Simulation summary

magnesium tantalum platinum silicide Mg2TaPt4Si3 (space group No. 115) by GGA-PBEsol → bulk modulus B 164 GPa
Na2Ge4O9 (space group Pca21) by GGA-PBEsol → bulk modulus B 70 GPa
zinc indium selenide Zn3In2Se6 (space group No. 146) by MACE-MPA-0 (machine-learned potential) → bulk modulus B 39 GPa
BiSiTe2Ti2 (space group No. 115) by r2SCAN+D3(BJ) → bulk modulus B 90 GPa